- AlCrSnO6 [P42nm], at 600 K: r²SCAN+U frequency at 50% cumulative lattice thermal conductivity for 100 nm grains 108 cm⁻¹, frequency at 90% cumulative lattice thermal conductivity for 100 nm grains 315 cm⁻¹